First-principles data

Q: What does r2SCAN+rVV10 give for the neutral V_Al defect in defect chalcopyrite Al2HgTe4 (μ_Al at the Al-rich limit)?
A: The formation enthalpy is 2.89 eV.

Task: estimate the r²SCAN result for GaIr2Y2 (C2/c).
Answer: magnetization M 0.00 μB per atom